Computed values

Compound  System  Method  Remark  pre-modification mean ICOHP of the C-C back bonds that survive, at surface C that becomes bonded to 1 added H [eV]  avg. ICOHP (C–C back bonds, intact), after modification, surface C bound to 1 added H [eV]
diamond(111), with one H on each top C atom, after adsorbing 4.6 H per nm²  0.88 nm² supercell  r2SCAN+rVV10  a rebuilt layer, which a real surface needn't reach; from a provisional projection  -10.73  -11.00